Calculations on the (100) As₂CaY₂ surface in P4/mbm (thickness t = 11.6 Å) with r2SCAN+SOC yield a density of states within about 0.2 eV of the Fermi energy of 0.330 states/eV per atom.